{"formula": "extra Ta atom in OSG (SiCOH) in which one quarter of the bridges are CH2", "case": "defect charge +1, E_F at mid-gap, mean over cells (lowest-energy site in each)", "xc": "r2SCAN+rVV10 on r2SCAN geometries", "remark": "not checked against measurements; the glass is a bond-switching model", "solution energy with respect to elemental bulk Ta [eV]": 3.80, "insertion energy relative to an isolated Ta atom [eV]": -4.50}
{"formula": "TiAlN2", "sg": "I4_1/amd", "case": "In substituting for N, alloy with ordered site occupancies", "xc": "r2SCAN", "remark": "not checked against measurements", "E_sol(In) vs. bulk In and N2 [eV]": 14.35}
{"formula": "Nb2N", "sg": "P-31m", "case": "C trapped at a vacancy of Nb, C next to 5 Nb and 2 N, including the vacancy's formation, C taken from CH4 with release of H2, removed Nb referred to the pure element", "xc": "PBEsol on rescaled r2SCAN geometries", "remark": "not checked against measurements; a site further from the vacancy may bind it more", "energy of solution ΔE_sol (ZPE not included) [eV]": 4.06, "zero-point-corrected dissolution energy (zero-point term from r²SCAN) [eV]": 3.52}
{"formula": "HfC", "sg": "Fm-3m", "case": "Au on Hf's site, rich limits set by the pure elements or spontaneous vacancies, ignoring other compounds", "xc": "RPBE on r2SCAN geometries", "remark": "not checked against measurements", "dissolution energy of Au from bulk Au (Hf-rich) [eV]": 6.18, "dissolution energy of Au from bulk Au (C-rich) [eV]": 5.06}
{"formula": "Bi interstitial in a-Ta2N", "case": "inserted into the largest voids, then relaxed, average over sites", "xc": "PBEsol on r2SCAN geometries", "remark": "not checked against measurements; a learned potential made the glass; an estimate, as the glass settled further at some sites", "solution energy with respect to elemental bulk Bi [eV]": 0.89}
{"formula": "Mo3Al", "sg": "Pm-3n", "case": "Ag substituting for Mo, Δμ_i ≤ 0 and vacancy E_f ≥ 0 as the only bounds on the rich limits, no limits from other compounds", "xc": "RPBE on r2SCAN geometries", "remark": "not checked against measurements", "dissolution energy of Ag from bulk Ag (Mo-rich) [eV]": 2.39, "dissolution energy of Ag from bulk Ag (Al-rich) [eV]": 2.08}
{"formula": "Ta4N3", "sg": "I4/mmm", "case": "interstitial Zn atom, rock-salt (B1) derivative with ordered vacancies", "xc": "RPBE on r2SCAN geometries", "remark": "not checked against measurements", "Zn defect formation energy (reference: elemental bulk Zn) [eV]": 4.35}
{"formula": "Mo interstitial in a-ZrO2", "case": "defect charge +5, E_F at mid-gap, mean over cells (lowest-energy site in each)", "xc": "PBEsol on r2SCAN geometries", "remark": "not checked against measurements; a learned potential made the glass", "solution energy with respect to elemental bulk Mo [eV]": -0.21, "insertion energy relative to an isolated Mo atom [eV]": -7.33}
{"formula": "an extra Ni atom in borosilicate glass with four B to 15 Si", "case": "charge -1, Fermi level at mid-gap, mean over cells' lowest sites", "xc": "r2SCAN+rVV10 on r2SCAN geometries", "remark": "not checked against measurements; the glass is a bond-switching model", "solution energy with respect to elemental bulk Ni [eV]": 4.49, "insertion energy relative to an isolated Ni atom [eV]": -0.36}
{"formula": "MoSi2", "sg": "I4/mmm", "case": "interstitial Cd atom", "xc": "PBEsol on r2SCAN geometries", "remark": "not checked against measurements; may not be converged with the cell's size; a lower, disordered structure isn't counted; it pushes an atom of Si off its site", "Cd defect formation energy (reference: elemental bulk Cd) [eV]": 7.22}
{"formula": "Mo3Si", "sg": "Pm-3n", "case": "Ru substituting for Mo, Δμ_i ≤ 0 and vacancy E_f ≥ 0 as the only bounds on the rich limits, no limits from other compounds", "xc": "r2SCAN", "remark": "not checked against measurements", "dissolution energy of Ru from bulk Ru (Mo-rich) [eV]": 0.53, "dissolution energy of Ru from bulk Ru (Si-rich) [eV]": 0.09}
{"formula": "one additional Mo atom in a low-density amorphous SiO2 network", "case": "defect charge +1, E_F at mid-gap, mean over cells (lowest-energy site in each)", "xc": "r2SCAN", "remark": "not checked against measurements; the glass is a bond-switching model", "solution energy with respect to elemental bulk Mo [eV]": 4.30, "insertion energy relative to an isolated Mo atom [eV]": -1.32}
{"formula": "TaSi2", "sg": "P6_222", "case": "interstitial Ir atom", "xc": "optB86b-vdW on r2SCAN geometries", "remark": "not checked against measurements", "Ir defect formation energy (reference: elemental bulk Ir) [eV]": 2.53}
{"formula": "RhAl", "sg": "Pm-3m", "case": "Ti substituting for Al", "xc": "RPBE on r2SCAN geometries", "remark": "not checked against measurements", "solution energy of Ti relative to bulk Ti and bulk Al [eV]": 0.47}
{"formula": "glassy GeSe2", "case": "one Kr atom, most favorable site in one cell, center to nearest glass atom 3.57 Å before insertion, shortest contact after insertion 3.72 Å for Kr–Se", "xc": "r2SCAN on r2SCAN+rVV10 geometries", "remark": "not checked against measurements; a learned potential made the glass", "binding energy of the dissolved species in the host (free gas as zero, negative if bound) [eV]": -0.01}
{"formula": "RhSi", "sg": "Pnma", "case": "Fe substituting for Si", "xc": "PBEsol on r2SCAN geometries", "remark": "not checked against measurements", "solution energy of Fe relative to bulk Fe and bulk Si [eV]": 3.05}
{"formula": "Ti3SiC2", "sg": "P6_3/mmc", "case": "vanadium substituting for Si", "xc": "PBEsol on r2SCAN geometries", "remark": "not checked against measurements", "solution energy of V relative to bulk V and bulk Si [eV]": 1.97}
{"formula": "TiAl3", "sg": "I4/mmm", "case": "I bound to the Al vacancy, lowest-energy Al site, I coordinated by 4 Ti and 8 Al, vacancy formation energy included, I referenced to I2 gas and Al to the pure element", "xc": "RPBE on rescaled r2SCAN geometries", "remark": "not checked against measurements", "energy of solution ΔE_sol (ZPE not included) [eV]": 2.45, "zero-point-corrected dissolution energy (zero-point term from r²SCAN) [eV]": 2.47}
{"formula": "MoN", "sg": "Pnma", "case": "Ge on N's site, rich limits set by the pure elements or spontaneous vacancies, ignoring other compounds", "xc": "RPBE on r2SCAN geometries", "remark": "not checked against measurements; the perfect host can distort, which makes this less sure", "dissolution energy of Ge from bulk Ge (Mo-rich) [eV]": 3.97, "dissolution energy of Ge from bulk Ge (N-rich) [eV]": 4.41}
{"formula": "Hf interstitial in a-Si3N4", "case": "defect charge +3, E_F at mid-gap, mean over cells (lowest-energy site in each)", "xc": "r2SCAN", "remark": "not checked against measurements; a learned potential made the glass; the guest binds to a flaw of the glass in some cells; charge or spin leaves the guest in some cells", "solution energy with respect to elemental bulk Hf [eV]": 1.81, "insertion energy relative to an isolated Hf atom [eV]": -4.55}
{"formula": "Ir interstitial in a-GeSe", "case": "charge state 0, averaged over the lowest-energy site in each cell", "xc": "r2SCAN+rVV10 on r2SCAN geometries", "remark": "not checked against measurements; a learned potential made the glass; charge or spin leaves the guest in some cells; an electronic state is unsure", "solution energy with respect to elemental bulk Ir [eV]": -0.63, "insertion energy relative to an isolated Ir atom [eV]": -8.20}
{"formula": "MoP", "sg": "P-6m2", "case": "interstitial Cl atom, energetically preferred site, Cl with 3 Mo and 6 P neighbors, HCl as the Cl source, H2 released", "xc": "PBEsol on rescaled r2SCAN geometries", "remark": "not checked against measurements", "energy of solution ΔE_sol (ZPE not included) [eV]": 7.18, "zero-point-corrected dissolution energy (zero-point term from r²SCAN) [eV]": 7.21}
{"formula": "TiTaN2", "sg": "I4_1/amd", "case": "Ga substituting for N, alloy with ordered site occupancies", "xc": "r2SCAN", "remark": "not checked against measurements", "E_sol(Ga) vs. bulk Ga and N2 [eV]": 6.80}
{"formula": "glassy MgAl2O4", "case": "one Kr atom, most favorable site in one cell, center to nearest glass atom 2.56 Å before insertion, shortest contact after insertion 2.85 Å for Kr–O", "xc": "rev-vdW-DF2 on r2SCAN+rVV10 geometries", "remark": "not checked against measurements; a learned potential made the glass", "binding energy of the dissolved species in the host (free gas as zero, negative if bound) [eV]": 1.05}